{"compound": "GePd₂Sn", "space_group": "Pmn2₁, orthorhombic", "method": "DFT (LDA)", "cell volume per atom [Å3/atom]": 16.9}
{"compound": "Ga2NP", "space_group": "P3m1", "system": "+1.2% uniaxial strain along [0001]", "method": "DFT-r2SCAN", "⟨ε⊥⟩ [%]": -0.235}
{"compound": "N₃Nb₂Ta", "space_group": "C2/m, monoclinic", "system": "pressurized to 10 GPa", "method": "DFT-PBE", "N(E) within ~0.4 eV of EF [states/eV per atom]": 0.375}
{"compound": "O₅Ta₂", "space_group": "Pmm2, orthorhombic", "system": "under biaxial strain of +1% in the (001) plane", "method": "DFT-PBE", "E_strained − E_unstrained [meV/atom]": 2.579, "avg. in-plane stress (+ = tension) [GPa]": 3.601}